Computed values

## cubic RbVBr6 in F-43m, No. 216
rSCAN results
formation energy: -1.19 eV/atom

## tetragonal TaRh in P4/mmm, No. 123
TM results
formation energy: -0.46 eV/atom

## orthorhombic NdS3 in Cmcm, No. 63
PET-OMat-S (machine-learned potential) results
remark: doubtful: it includes the strain energy of another functional's geometry
formation energy: -1.07 eV/atom

## tetragonal Na2LiSbTe4 in I-4, No. 82
WC results
remark: doubtful: it includes the strain energy of another functional's geometry
formation energy: -0.46 eV/atom

## rhombohedral Ti4Ru3 in R-3, No. 148
DFT-r2SCAN results
formation energy: -0.70 eV/atom

## hexagonal Laves phase TaCr2
AM05 results
remark: doubtful: it includes the strain energy of another functional's geometry
formation energy: -0.11 eV/atom
expt.: TaCr2 (phase not stated): formation enthalpy -6.45 kcal/mol, or -0.0932 eV/atom (298 K)

## trigonal NbSiC2 in P3m1, No. 156
revTPSS results
remark: doubtful: it includes the strain energy of another functional's geometry
formation energy: 0.04 eV/atom

## Ta2NbW2V4 in C2/m
rVV10 results
remark: doubtful: it includes the strain energy of another functional's geometry
formation energy: 0.02 eV/atom

## monoclinic ZrPtS3Se in Cm, No. 8
rev-vdW-DF2 results
formation energy: -0.98 eV/atom

## tetragonal Sr2Ag2PtO2Se2 in I4/mmm, No. 139
DFT-PBEsol results
formation energy: -1.17 eV/atom

## tetragonal Ba4PbO5 in I4/m, No. 87
DFT-PBEsol results
formation energy: -2.30 eV/atom

## trigonal NbSeS in P3m1, No. 156
r2SCAN+D3(BJ) results
formation energy: -1.09 eV/atom

## triclinic C32H34N2O2S2 in P-1, No. 2
MS0 results
remark: doubtful: it includes the strain energy of another functional's geometry
formation energy: -0.18 eV/atom

## tetragonal Cs2TlAlCl6 in P4/mmm, No. 123
DFT-PBEsol results
formation energy: -1.49 eV/atom

## rhombohedral CaMgAg3AuIn2 in R3m, No. 160, R3m order with 17% unlike pairs
SevenNet-0 (machine-learned potential) results
formation energy: -0.30 eV/atom

## tetragonal Zr5Pt4Au in P4/mmm, No. 123
DFT-PBEsol results
formation energy: -0.85 eV/atom

## YIrFeB2 in I-4m2
DFT-HSE06 results
formation energy: -0.40 eV/atom

## SnGe9Si2 in P-4m2
DFT-HSE06 results
remark: doubtful: it includes the strain energy of another functional's geometry
formation energy: 0.04 eV/atom

## Ca3SnNb2O9 in P-3m1
DFT-HSE06 results
remark: doubtful: it includes the strain energy of another functional's geometry
formation energy: -2.51 eV/atom

## tetragonal Ti4FeZn in P4/mmm, No. 123
DFT (LDA) results
remark: doubtful: it includes the strain energy of another functional's geometry
formation energy: -0.26 eV/atom

## monoclinic Ca2LaBiO6 in C2/m, No. 12
SevenNet-0 (machine-learned potential) results
formation energy: -2.40 eV/atom

## Sn3S5Se in P3m1
DFT (LDA) results
remark: doubtful: it includes the strain energy of another functional's geometry
formation energy: -0.22 eV/atom

## orthorhombic HfZrAg4 in Immm, No. 71
DFT-PBEsol results
formation energy: -0.09 eV/atom

## trigonal Ta3TiW2C3 in P3m1, No. 156
DFT-r2SCAN results
formation energy: -0.54 eV/atom

## orthorhombic Cs2MgZnAg2S4 in C222, No. 21
SevenNet-0+D3(BJ) (machine-learned potential) results
formation energy: -0.95 eV/atom

## VAl2Fe in Cccm
DFT-PBEsol results
formation energy: -0.13 eV/atom

## Ge7S5SeTe in R3m
MACE-MPA-0 (machine-learned potential) results
formation energy: -0.18 eV/atom

## CuPtCo2O4 in P2/m
DFT (LDA) results
remark: doubtful: it includes the strain energy of another functional's geometry
formation energy: -1.13 eV/atom

## trigonal NaRhS2 in P-3m1, No. 164
WC results
remark: doubtful: it includes the strain energy of another functional's geometry
formation energy: -0.81 eV/atom

## tetragonal CsNa2TaSe4 in I-42m, No. 121
DFT-HSE06 results
formation energy: -1.18 eV/atom

## cubic VNi2Al in Fm-3m, No. 225
DFT-r2SCAN results
formation energy: -0.41 eV/atom

## tetragonal Mo4Fe in I4/m, No. 87
PET-OMat-S (machine-learned potential) results
formation energy: 0.12 eV/atom